With DFT-LDA, we obtain for cubic Al3BAs4 (space group P-43m) a lowest zone-center optical phonon frequency (negative if imaginary) of 102.0 cm-1. Calculations on orthorhombic LiInSe2 (space group Pna21) (-1% biaxial strain in the (010) plane) with DFT (PBEsol) yield a lowest zone-center optical phonon frequency (negative if imaginary) of 39.16 cm-1, an average high-frequency dielectric constant of 5.967 and a zero-frequency electronic refractive index (directional average) of 2.443. When LiInSe2 (Pna21) is measured, the refractive index is 2.5228 (single crystal, at 500 nm, least principal value, as-grown crystal, n_X).